r2SCAN gives substitutional oxygen in diamond (C) (neutral charge state, spin magnetic moment 2 μ_B) a distance from O to C (the 2 nearest C) of 1.42 Å, a stretching force constant between O and C (the 2 nearest C) of 14.9 eV/Å², a distance from O to C (the 3rd to 4th nearest C) of 2.03 Å and a stretching force constant between O and C (the 3rd to 4th nearest C) of 6.2 eV/Å².